1. Co-Fe-Hf glass (40 at.% Fe and 11 at.% Hf, balance Co): r2SCAN (remark: a learned potential made the glass; this method failed its lab check) phonon thermal conductivity at 300 K 0.73 W/m-K
2. Fe-B-P glass (24 at.% B and 6 at.% P, balance Fe): r2SCAN (remark: a learned potential made the glass; this method failed its lab check) phonon thermal conductivity at 300 K 0.83 W/m-K
3. Co-Fe-B glass (38 at.% Fe and 24 at.% B, balance Co): r2SCAN (remark: a learned potential made the glass; this method failed its lab check) phonon thermal conductivity at 300 K 0.90 W/m-K
4. Co-Si-B glass (20 at.% Si and 12 at.% B, balance Co): r2SCAN (remark: a learned potential made the glass; some cells are partly ordered; this method failed its lab check) phonon thermal conductivity at 300 K 0.89 W/m-K